First-principles data

formula  symmetry  method  reflectance (450 nm) [%]  reflectance (550 nm) [%]  reflectance (633 nm) [%]  reflectance (650 nm) [%]
SrHfRh2  P4/mmm  r2SCAN  40  45  51  52
La<sub>2</sub>Pd<sub>6</sub>Si  Immm, No. 71  r2SCAN  44  47  50  51